formula; symmetry; system; method; result
PdFeYSi2; I-4m2; (100) surface, 7.9 Å slab; HSE06; magnetic moment per atom 0.47 μB per atom
Ni3Pt3FeMn; P-4m2; -; r2SCAN; "density of electronic states g(E) within roughly 0.4 eV on either side of the Fermi level 0.474 states/eV per atom; DOS spin polarization near EF -31.41 %; largest atomic spin magnetic moment 3.991 Bohr magnetons"
ordered Ba1.5Sr1.5TaN3; Pm; -; HSE06; E_form -0.90 eV atom⁻¹
InTi8; I4/mmm; (001) surface, 5.9 Å slab; r2SCAN+rVV10; surface energy per unit area 2.01 J m⁻²
In2ZnLa3; P4/mmm; (110) surface, 8.0 Å slab; r2SCAN+SOC; work function φ 3.20 eV
CaSrNF; R3m; -; HSE06; volume 17.2 Å³ per atom
Zn2SnGeAs4; I-4; Pb substituting for Sn, 1 in 5; r2SCAN; "cell length a 5.774 Å; lattice constant c 11.52 Å; average distance from the dopant site to its 4 nearest neighbors 2.690 Å; atomic volume change ΔΩ/Ω0 0.524 %"
Pd7AuAl8; Cm; -; BEEF-vdW; E_form -0.64 eV atom⁻¹